* In-Ga-Zn oxide (amorphous, 1:3:6 metal atomic ratio), O atom (bonded to 1 In, 1 Ga and 2 Zn; 3.15 Å from the defect) at interstitial H (charge -1; as H on metal; nearest metals Zn at 1.7 Å, Zn at 1.8 Å, Zn at 1.9 Å, Zn at 2.4 Å and Ga at 3.1 Å): LAK on r2SCAN geometries (remark: such values missed their lab check; a learned potential made the glass; usually not the lowest form at this charge; includes a lasting rearrangement of the glass) ¹⁷O quadrupolar coupling constant C_Q -2.35 MHz
* amorphous oxide of In and Zn in the atomic ratio 5:1, O atom (bonded to 2 In and 1 Zn; 2.90 Å from the defect) at interstitial H (charge -1; as a hydroxyl; nearest metals Zn at 2.5 Å, Zn at 2.6 Å, In at 2.7 Å, In at 2.7 Å and In at 2.8 Å): r²SCAN (remark: such values missed their lab check; a learned potential made the glass; it may ionize in a larger cell; metals trap two of the electrons, and in HSE06 such forms are almost never as stable as charge +1) ¹⁷O quadrupolar coupling constant C_Q 4.50 MHz, η$_{Q}$ 0.14
* In-Ga-Zn oxide (amorphous, 2:3:1 metal atomic ratio), O atom (bonded to 2 Ga and 1 Zn at 1.79 to 1.95 Å), sample 8, generated by quenching, no defect introduced: r2SCAN with semicore states (remark: such values missed their lab check; a learned potential made the glass) ¹⁷O quadrupolar coupling constant C_Q 4.93 MHz
* In-Ga-Zn oxide (amorphous, 1:4:1 metal atomic ratio), O atom (bonded to 1 In, 2 Ga and 1 Zn at 1.88 to 2.20 Å), sample 3, generated by quenching, no defect introduced: r2SCAN with semicore states (remark: such values missed their lab check; a learned potential made the glass) ¹⁷O quadrupolar coupling constant C_Q 2.51 MHz
* amorphous oxide of Ga and Zn in the atomic ratio 1:1, O atom (bonded to 1 Ga and 3 Zn at 1.84 to 2.20 Å), sample 8, generated by quenching, no defect introduced: r2SCAN with semicore states (remark: such values missed their lab check; a learned potential made the glass; the sign means little, as η is near 1) ¹⁷O quadrupolar coupling constant C_Q -3.36 MHz
* amorphous oxide of In and Ga in the atomic ratio 2:1, O atom (bonded to 2 In and 1 Ga at 1.85 to 2.08 Å), sample 3, generated by quenching, no defect introduced: LAK on r2SCAN geometries (remark: such values missed their lab check; a learned potential made the glass) ¹⁷O quadrupolar coupling constant C_Q 4.81 MHz
* In-Ga-Zn oxide (amorphous, 3:1:1 metal atomic ratio), O atom (bonded to 3 In; 2.86 Å from the defect) at interstitial H (charge -1; as H on metal; nearest metals Ga at 1.8 Å, In at 1.9 Å, Zn at 3.0 Å, In at 3.4 Å and In at 3.4 Å): HSE06 on r2SCAN geometries (remark: such values missed their lab check; a learned potential made the glass; usually not the lowest form at this charge) ¹⁷O quadrupolar coupling constant C_Q 5.22 MHz
* amorphous oxide of In and Ga in the atomic ratio 1:2, O atom (bonded to 1 In and 2 Ga; 3.34 Å from the defect) at an O vacancy (charge 0; the missing O was bonded to 1 In and 3 Ga; nearest metals Ga at 1.6 Å, Ga at 1.7 Å, Ga at 2.3 Å, In at 2.7 Å and Ga at 3.2 Å): HSE06 on r2SCAN geometries (remark: such values missed their lab check; a learned potential made the glass) ¹⁷O quadrupolar coupling constant C_Q 5.96 MHz
* In-Ga-Zn oxide (amorphous, 1:1:2 metal atomic ratio), O atom (bonded to 3 In and 1 Zn; 3.50 Å from the defect) at an O vacancy with one H 4.8 Å away (charge -1; as H on metal; the missing O was bonded to 1 In and 2 Zn; the metals nearest to the vacant site are In at 1.4 Å, Zn at 2.0 Å, Zn at 2.5 Å, Zn at 3.1 Å and Zn at 3.3 Å): r²SCAN (remark: such values missed their lab check; a learned potential made the glass; metals trap two of the electrons, and in HSE06 such forms are almost never as stable as charge +1) ¹⁷O quadrupolar coupling constant C_Q -2.27 MHz, η$_{Q}$ 0.19
* amorphous oxide of Ga and Zn in the atomic ratio 5:1, O atom (bonded to 2 Ga and 1 Zn at 1.81 to 2.02 Å), sample 5, generated by quenching, no defect introduced: LAK on r2SCAN geometries (remark: such values missed their lab check; a learned potential made the glass) ¹⁷O quadrupolar coupling constant C_Q 5.10 MHz
* In-Ga-Zn oxide (amorphous, 10:1:1 metal atomic ratio), O atom (bonded to 2 In and 2 Zn; 3.84 Å from the defect) at interstitial H (charge -1; as a hydroxyl; nearest metals In at 2.7 Å, In at 2.8 Å, Zn at 2.9 Å, In at 3.2 Å and In at 3.3 Å): r²SCAN (remark: such values missed their lab check; a learned potential made the glass; it may ionize in a larger cell; metals trap two of the electrons, and in HSE06 such forms are almost never as stable as charge +1) ¹⁷O quadrupolar coupling constant C_Q -2.32 MHz, η$_{Q}$ 0.71
* amorphous Ga2O3, O atom (bonded to 4 Ga; 3.53 Å from the defect) at an O vacancy with one H 2.9 Å away (charge -1; as H on metal; the missing O was bonded to 3 Ga; the metals nearest to the vacant site are Ga at 1.3 Å, Ga at 1.6 Å, Ga at 2.6 Å, Ga at 3.5 Å and Ga at 3.5 Å): LAK on r2SCAN geometries (remark: such values missed their lab check; a learned potential made the glass; metals trap two of the electrons) ¹⁷O quadrupolar coupling constant C_Q 2.83 MHz
* amorphous oxide of In and Ga in the atomic ratio 1:5, O atom (bonded to 3 Ga; 3.60 Å from the defect) at interstitial H (charge +1; as a hydroxyl; nearest metals Ga at 2.4 Å, Ga at 2.5 Å, Ga at 2.7 Å, Ga at 2.7 Å and In at 3.5 Å): r²SCAN (remark: such values missed their lab check; a learned potential made the glass; includes a lasting rearrangement of the glass) ¹⁷O quadrupolar coupling constant C_Q 7.04 MHz, η$_{Q}$ 0.42
* In-Ga-Zn oxide (amorphous, 2:1:2 metal atomic ratio), O atom (bonded to 3 In and 1 Zn; 3.94 Å from the defect) at interstitial H (charge +1; as a hydroxyl; nearest metals In at 2.5 Å, In at 2.5 Å, In at 2.7 Å, Zn at 3.0 Å and In at 3.3 Å): LAK on r2SCAN geometries (remark: such values missed their lab check; a learned potential made the glass) ¹⁷O quadrupolar coupling constant C_Q 1.09 MHz
* amorphous InGaZnO4, O atom (bonded to 1 Ga and 2 Zn; 2.80 Å from the defect) at an O vacancy with one H 2.1 Å away (charge -1; as H on metal; the missing O was bonded to 1 Ga and 2 Zn; the metals nearest to the vacant site are Zn at 1.4 Å, Ga at 1.6 Å, Zn at 2.8 Å, Zn at 3.4 Å and Zn at 3.6 Å): LAK on r2SCAN geometries (remark: such values missed their lab check; a learned potential made the glass; metals trap two of the electrons, and in HSE06 such forms are almost never as stable as charge +1) ¹⁷O quadrupolar coupling constant C_Q -3.70 MHz
* In-Ga-Zn oxide (amorphous, 3:2:1 metal atomic ratio), O atom (bonded to 2 In, 1 Ga and 1 Zn at 1.94 to 2.20 Å), sample 3, generated by quenching, no defect introduced: LAK on r2SCAN geometries (remark: such values missed their lab check; a learned potential made the glass) ¹⁷O quadrupolar coupling constant C_Q -2.70 MHz
* amorphous In-Ga oxide (In:Ga = 1:1), O atom (bonded to 2 In and 2 Ga; 2.84 Å from the defect) at an O vacancy (charge 0; the missing O was bonded to 1 In and 2 Ga; nearest metals In at 1.5 Å, Ga at 1.8 Å, Ga at 2.5 Å, Ga at 3.0 Å and Ga at 3.6 Å): LAK on r2SCAN geometries (remark: such values missed their lab check; a learned potential made the glass) ¹⁷O quadrupolar coupling constant C_Q 2.55 MHz
* amorphous oxide of Ga and Zn in the atomic ratio 2:1, O atom (bonded to 1 Ga and 2 Zn; 2.85 Å from the defect) at an O vacancy (charge 0; the missing O was bonded to 3 Ga; nearest metals Ga at 1.4 Å, Ga at 1.5 Å, Ga at 2.8 Å, Ga at 3.4 Å and Ga at 3.6 Å): LAK on r2SCAN geometries (remark: such values missed their lab check; a learned potential made the glass; includes a lasting rearrangement of the glass; the sign means little, as η is near 1) ¹⁷O quadrupolar coupling constant C_Q -3.51 MHz
* amorphous oxide of In and Ga in the atomic ratio 3:1, O atom (bonded to 2 In and 1 Ga at 1.85 to 2.13 Å) (the lower in coupling of 2 such), sample 6, generated by quenching, no defect introduced: r2SCAN with semicore states (remark: such values missed their lab check; a learned potential made the glass) ¹⁷O quadrupolar coupling constant C_Q 4.96 MHz
* In-Ga-Zn oxide (amorphous, 1:1:4 metal atomic ratio), O atom (bonded to 1 In, 1 Ga and 1 Zn; 3.00 Å from the defect) at an O vacancy holding one H (charge +1; as H on metal; the missing O was bonded to 1 In, 1 Ga and 2 Zn; nearest metals Ga at 1.8 Å, Zn at 2.0 Å, In at 2.5 Å, Zn at 2.6 Å and Ga at 3.2 Å): HSE06 on r2SCAN geometries (remark: such values missed their lab check; a learned potential made the glass; the sign means little, as η is near 1) ¹⁷O quadrupolar coupling constant C_Q 4.82 MHz
* amorphous In-Zn oxide (In:Zn = 2:1), O atom (bonded to 3 In and 1 Zn; 3.19 Å from the defect) at an O vacancy (charge 0; the missing O was bonded to 3 In and 1 Zn; nearest metals In at 2.0 Å, In at 2.1 Å, In at 2.5 Å, Zn at 2.8 Å and In at 3.0 Å): HSE06 on r2SCAN geometries (remark: such values missed their lab check; a learned potential made the glass; it may ionize in a larger cell) ¹⁷O quadrupolar coupling constant C_Q 2.04 MHz
* amorphous Ga-Zn oxide (Ga:Zn = 1:2), O atom (neighbours Zn at 1.97 Å (which has 4 O), Zn at 1.97 Å (4 O), Zn at 1.98 Å (4 O), Zn at 2.25 Å (4 O); 2.31 Å from the defect) at an O vacancy (charge 0; the missing O was bonded to 4 Zn; nearest metals Zn at 1.7 Å, Zn at 1.8 Å, Zn at 2.0 Å, Zn at 3.1 Å and Zn at 3.3 Å): LAK on r2SCAN geometries (remark: such values missed their lab check; a learned potential made the glass) ¹⁷O quadrupolar coupling constant C_Q 2.41 MHz, η$_{Q}$ 0.38
* In-Ga-Zn oxide (amorphous, 4:1:1 metal atomic ratio), O atom (bonded to 1 In, 1 Ga and 1 Zn; to 2 In, 1 Ga and 1 Zn without the defect; 2.66 Å from the defect) at an O vacancy holding one H (charge -1; as H on metal; the missing O was bonded to 3 In; nearest metals In at 1.4 Å, In at 2.2 Å, In at 2.6 Å, In at 3.6 Å and Ga at 3.8 Å): LAK on r2SCAN geometries (remark: such values missed their lab check; a learned potential made the glass; metals trap two of the electrons, and in HSE06 such forms are almost never as stable as charge +1; includes a lasting rearrangement of the glass) ¹⁷O quadrupolar coupling constant C_Q 4.71 MHz
* amorphous In-Ga-Zn oxide (In:Ga:Zn = 2:1:3), O atom (bonded to 2 Ga and 1 Zn; 2.57 Å from the defect) at an O vacancy (charge +2; the missing O was bonded to 1 Ga and 3 Zn; nearest metals Zn at 2.2 Å, Ga at 2.2 Å, Zn at 2.2 Å, Zn at 2.6 Å and Ga at 3.2 Å): LAK on r2SCAN geometries (remark: such values missed their lab check; a learned potential made the glass; includes a lasting rearrangement of the glass) ¹⁷O quadrupolar coupling constant C_Q 4.99 MHz
* amorphous oxide of In and Zn in the atomic ratio 1:2, O atom (bonded to 1 In and 3 Zn; 3.66 Å from the defect) at interstitial H (charge +1; as a hydroxyl; nearest metals Zn at 2.4 Å, Zn at 2.4 Å, Zn at 2.5 Å, Zn at 2.6 Å and In at 2.6 Å): r²SCAN (remark: such values missed their lab check; a learned potential made the glass; the sign means little, as η is near 1) ¹⁷O quadrupolar coupling constant C_Q -1.14 MHz, η$_{Q}$ 0.90
* amorphous In-Ga-Zn oxide (In:Ga:Zn = 1:2:1), O atom (bonded to 1 In, 2 Ga and 1 Zn; 3.79 Å from the defect) at interstitial H (charge -1; as a hydroxyl; nearest metals Ga at 2.2 Å, Zn at 2.4 Å, Zn at 2.5 Å, Ga at 2.5 Å and Zn at 2.6 Å): r²SCAN (remark: such values missed their lab check; a learned potential made the glass; metals trap two of the electrons, and in HSE06 such forms are almost never as stable as charge +1; includes a lasting rearrangement of the glass) ¹⁷O quadrupolar coupling constant C_Q 2.96 MHz, η$_{Q}$ 0.53
* amorphous oxide of In and Zn in the atomic ratio 1:5, O atom (bonded to 1 In and 3 Zn; 2.97 Å from the defect) at an O vacancy (charge 0; the missing O was bonded to 4 Zn; nearest metals Zn at 1.6 Å, Zn at 1.7 Å, Zn at 1.8 Å, Zn at 2.0 Å and Zn at 3.4 Å): r²SCAN (remark: such values missed their lab check; a learned potential made the glass) ¹⁷O quadrupolar coupling constant C_Q 2.86 MHz, η$_{Q}$ 0.09
* amorphous In-Ga-Zn oxide (In:Ga:Zn = 2:1:1), O atom (bonded to 3 In and 1 Zn; 2.68 Å from the defect) at an O vacancy (charge 0; the missing O was bonded to 3 In and 1 Zn; nearest metals Zn at 1.5 Å, In at 2.1 Å, In at 2.1 Å, In at 2.6 Å and In at 3.5 Å): r²SCAN (remark: such values missed their lab check; a learned potential made the glass; it may ionize in a larger cell) ¹⁷O quadrupolar coupling constant C_Q 1.65 MHz, η$_{Q}$ 0.39
* amorphous oxide of Ga and Zn in the atomic ratio 1:5, O atom (neighbours Zn at 1.95 Å (which has 4 O), Zn at 1.97 Å (4 O), Zn at 2.01 Å (4 O), Ga at 2.05 Å (3 O); 2.4 Å from the defect) at an O vacancy holding one H (charge -1; as H on metal; the missing O was bonded to 2 Ga and 1 Zn; nearest metals Ga at 1.4 Å, Ga at 1.6 Å, Zn at 1.7 Å, Zn at 3.2 Å and Zn at 3.3 Å): r²SCAN (remark: such values missed their lab check; a learned potential made the glass; it may ionize in a larger cell; metals trap two of the electrons, and in HSE06 such forms are almost never as stable as charge +1) ¹⁷O quadrupolar coupling constant C_Q -2.53 MHz, η$_{Q}$ 0.37